orthorhombic InLaNi2 in Pmma, no. 51, Mg_In, 1 in 8 | HSE06 hybrid DFT | D(E) averaged from about 0.4 eV below to about 0.4 eV above E_F 0.422 states/eV per atom
cubic AgCu4Ti in F-43m, no. 216, Zn_Cu, 1 in 16 | DFT (PBEsol) | D(E) averaged from about 0.4 eV below to about 0.4 eV above E_F 0.573 states/eV per atom
LaYRh2Ge4 in C2/m, Si substituting for Ge (site 2 of 3), 1 in 16 | r2SCAN meta-GGA | D(E) averaged from about 0.4 eV below to about 0.4 eV above E_F 0.399 states/eV per atom
hexagonal CuZn15 in P-6m2, no. 187 | HSE06 hybrid DFT (remark: doubtful) | D(E) averaged from about 0.4 eV below to about 0.4 eV above E_F 0.141 states/eV per atom
orthorhombic NiTaTe2 in Pmna, no. 53, Ta_i^×, 32-atom cell | SOGGA | D(E) averaged from about 0.4 eV below to about 0.4 eV above E_F 0.479 states/eV per atom
tetragonal Au8Ir in I4/mmm, no. 139, Cu_Au (next to 11 Au and 1 Ir), 12.5% Cu | AM05 | D(E) averaged from about 0.4 eV below to about 0.4 eV above E_F 0.557 states/eV per atom
HfPdSn in P63mc, Zr substituting for Hf, 1 in 12 | DFT (PBEsol) | D(E) averaged from about 0.4 eV below to about 0.4 eV above E_F 0.265 states/eV per atom
Y2SbTe in P4/mmm, Bi substituting for Sb, 1 in 8 | r2SCAN+SOC (remark: doubtful) | D(E) averaged from about 0.4 eV below to about 0.4 eV above E_F 0.362 states/eV per atom
La2NiN2 in Fmmm | DFT-LDA | D(E) averaged from about 0.4 eV below to about 0.4 eV above E_F 0.432 states/eV per atom
monoclinic As3Nb4P3Ta2 in Cm, no. 8, Mo_Nb (site 1 of 4), 1 in 12 | DFT (PBEsol) | D(E) averaged from about 0.4 eV below to about 0.4 eV above E_F 0.263 states/eV per atom
orthorhombic B2Ir3 in Fdd2, no. 43, N_i^×, 30-atom cell | r2SCAN+SOC | D(E) averaged from about 0.4 eV below to about 0.4 eV above E_F 0.462 states/eV per atom
cubic AuMg3N in Pm-3m, no. 221, Cl_N, 1 in 8 | HSE06 hybrid DFT (remark: doubtful) | D(E) averaged from about 0.4 eV below to about 0.4 eV above E_F 0.275 states/eV per atom
orthorhombic Fe3Ir13 in Amm2, no. 38, Va_Ir^× (site 2 of 7), 32-atom cell | HSE06 hybrid DFT | D(E) averaged from about 0.4 eV below to about 0.4 eV above E_F 0.614 states/eV per atom | spin polarization P close to the Fermi level 2.14 % | maximum atom-resolved spin moment 3.634 μB
cubic GaNiPdTi in F-43m, no. 216, Va_Ga^×, 32-atom cell | DFT (PBEsol) | D(E) averaged from about 0.4 eV below to about 0.4 eV above E_F 0.773 states/eV per atom
monoclinic Mo3Se7TeV in Cm, no. 8, I_Se (site 3 of 5), 1 in 28 | r2SCAN+D3(BJ) | D(E) averaged from about 0.4 eV below to about 0.4 eV above E_F 0.373 states/eV per atom
rhombohedral Al2C3Nb2Ti3 in R-3m, no. 166, N_i^×, 40-atom cell | HISS | D(E) averaged from about 0.4 eV below to about 0.4 eV above E_F 0.277 states/eV per atom